{"compound": "4H-CSi", "system": "F replacing C, 4H polytype, hexagonal (h) C site, neutral, 1 unpaired electron, F relaxed off the site, 1e20 defects/cm³, averaged over directions", "method": "HSE06 (partly with r2SCAN force constants) + T-matrix and Boltzmann transport", "remark": "the same calculation in r2SCAN missed its lab check; leaves out scattering by the defect's spin or reorientation; may not be converged in the phonon mesh; from a small supercell, whose images affect the defect strongly; rough, as a distortion around the defect is nearly unstable", "κ_lat at 300 K with the defects modeled as pure mass disorder [W/(m·K)]": 456, "LTC at 300 K with the defect modelled solely by changes in interatomic force constants [W/(m·K)]": 164}
{"compound": "AlN", "system": "Mg replacing Al, charge -1, no free-carrier scattering, 1e20 defects/cm³, averaged over directions", "method": "r2SCAN + T-matrix and Boltzmann transport", "remark": "this method missed its lab check on dopants that give free carriers; the defect's scattering is probably a little low", "κ_lat at 300 K with boundary scattering (L = 20 nm) [W/(m·K)]": 33.9, "κ_lat at 300 K with boundary scattering (L = 100 nm) [W/(m·K)]": 86.4, "κ_lat at 300 K with boundary scattering (L = 1000 nm) [W/(m·K)]": 178}
{"compound": "GaInO4Zn", "space_group": "R3m", "system": "O vacancy, ordered model, (1 Ga + 3 In)-coordinated O site, charge +2, no free-carrier scattering, 1e20 defects/cm³", "method": "r2SCAN + T-matrix and Boltzmann transport", "remark": "this method missed its lab check on dopants that give free carriers; the defect's scattering is probably a little low; the real, disordered material conducts heat much less well; a lower structure may have been missed; this charge state may not be the stable one", "κ_lat perpendicular to c at 300 K [W/(m·K)]": 22.5, "lattice thermal conductivity along the c axis at 300 K [W/(m·K)]": 17.0}